DFT results

Crystal & Space group & Theory & Result \\
\hline
cubic IrNbTa2 & #225 & r2SCAN & interband ε2 at 0.5 eV 36; interband ε2 at 0.75 eV 53; interband ε2 at 1 eV 52; interband ε2 at 1.25 eV 70; interband ε2 at 1.5 eV 47; interband ε2 at 2 eV 43 \\
orthorhombic In2AgCa3 & #65 & r2SCAN & interband ε2 at 3 eV 7.8; interband ε2 at 5 eV 3.8 \\
monoclinic AgTeSe3 & #12 & r2SCAN+rVV10 & interband ε2 at 3 eV 22; interband ε2 at 5 eV 3.9 \\
Ta5Ga2As & Fmmm & r2SCAN & interband ε2 at 3 eV 17; interband ε2 at 5 eV 11 \\
La2Pd5Si2 & P4/mmm & r2SCAN & interband ε2 at 0.5 eV 52; interband ε2 at 0.75 eV 28; interband ε2 at 1 eV 13; interband ε2 at 1.25 eV 19; interband ε2 at 1.5 eV 34; interband ε2 at 2 eV 22 \\
tetragonal GaLa5Te4 & #87 & r2SCAN+rVV10 & interband ε2 at 3 eV 4.4; interband ε2 at 5 eV 7.8 \\
trigonal ordered LaZnIn0.5Ga0.5 & #156 & r2SCAN & interband ε2 at 3 eV 9.5; interband ε2 at 5 eV 8.1 \\
Mo3Se4 & R-3 & r2SCAN & interband ε2 at 3 eV 12; interband ε2 at 5 eV 12 \\
cubic VPbO3 & #221 & r2SCAN+U & interband ε2 at 0.5 eV 3.3; interband ε2 at 0.75 eV 1.0; interband ε2 at 1 eV 0.33; interband ε2 at 1.25 eV 0.11; interband ε2 at 1.5 eV 0.06; interband ε2 at 2 eV 1.7 \\
orthorhombic Ag6LaCa5 & #65 & r2SCAN & interband ε2 at 0.5 eV 81; interband ε2 at 0.75 eV 25; interband ε2 at 1 eV 11; interband ε2 at 1.25 eV 6.0; interband ε2 at 1.5 eV 4.8; interband ε2 at 2 eV 11 \\
orthorhombic PdNi2Sc6 & #71 & r2SCAN & interband ε2 at 3 eV 11; interband ε2 at 5 eV 6.3 \\
orthorhombic Ga4NiBa & #51 & r2SCAN & interband ε2 at 0.5 eV 42; interband ε2 at 0.75 eV 28; interband ε2 at 1 eV 30; interband ε2 at 1.25 eV 29; interband ε2 at 1.5 eV 27; interband ε2 at 2 eV 23 \\
rhombohedral ScY3Ca4Se8 & #166 & r2SCAN & interband ε2 at 0.5 eV 1.4; interband ε2 at 0.75 eV 1.1; interband ε2 at 1 eV 4.3; interband ε2 at 1.25 eV 5.3; interband ε2 at 1.5 eV 2.7; interband ε2 at 2 eV 1.4 \\
B19 MoIr & Pmma & r2SCAN & interband ε2 at 3 eV 37; interband ε2 at 5 eV 14 \\
rhombohedral Ga4RuNi2Ca & #166 & r2SCAN & interband ε2 at 3 eV 8.0; interband ε2 at 5 eV 9.1 \\
hexagonal Co3ZrSi2 & #191 & r2SCAN & interband ε2 at 0.5 eV 23; interband ε2 at 0.75 eV 25; interband ε2 at 1 eV 39; interband ε2 at 1.25 eV 33; interband ε2 at 1.5 eV 20; interband ε2 at 2 eV 19 \\
ZrAgZn17 & R3m & r2SCAN & interband ε2 at 0.5 eV 96; interband ε2 at 0.75 eV 74; interband ε2 at 1 eV 65; interband ε2 at 1.25 eV 48; interband ε2 at 1.5 eV 41; interband ε2 at 2 eV 35 \\
CoNiZnSn & F-43m & r2SCAN & interband ε2 at 3 eV 10; interband ε2 at 5 eV 9.5 \\
monoclinic Y4GeAs2S & #10 & r2SCAN & interband ε2 at 3 eV 8.7; interband ε2 at 5 eV 8.5 \\
hexagonal IrCa3N3 & #176 & r2SCAN & interband ε2 at 0.5 eV 3.0; interband ε2 at 0.75 eV 2.0; interband ε2 at 1 eV 7.0; interband ε2 at 1.25 eV 8.3; interband ε2 at 1.5 eV 6.0; interband ε2 at 2 eV 3.2 \\
monoclinic Ga4Zn2Ca & #12 & r2SCAN & interband ε2 at 3 eV 19; interband ε2 at 5 eV 4.5 \\
tetragonal Hf3Ge2 & #127 & r2SCAN & interband ε2 at 3 eV 13; interband ε2 at 5 eV 11 \\
orthorhombic Zn6AuAg5 & #65 & r2SCAN & interband ε2 at 3 eV 10; interband ε2 at 5 eV 3.1 \\
tetragonal Ag6BO8S & #141 & r2SCAN & interband ε2 at 0.5 eV 5.1; interband ε2 at 0.75 eV 6.9; interband ε2 at 1 eV 2.9; interband ε2 at 1.25 eV 1.1; interband ε2 at 1.5 eV 1.9; interband ε2 at 2 eV 1.4 \\